First-principles data

Task: estimate the HSE06 hybrid DFT result for a missing silicon atom complexed with carbon at the silicon position in β-Si3N4 [No. 176] (remark: the host may rearrange around C_Si–v_Si(-1); C_Si–v_Si can rearrange into a lower defect).
Answer: total magnetisation (charge state -1) 1 Bohr magnetons